DFT results

[AM05] Cd2PbS3 (Imm2), uniaxial strain ε = +4.5% along [001]: mean electronic relative permittivity = 6.353, long-wavelength refractive index (mean over directions) = 2.520